Computed values

We ran r2SCAN meta-GGA on Na on C's site in C (Fd-3m) (neutral, 3 unpaired electrons) and found that its d(Na–C) for the 4 closest C atoms is 1.90 Å.